gas-phase reaction In(Me-amd)3 → In(Me-amd)2 + Me-amd, Me-amd: N,N'-dimethylacetamidinato / r²SCAN-D4//PBE0-D3(BJ) (remark: not checked against measurements) / bond dissociation enthalpy at 298 K 300.4 kJ/mol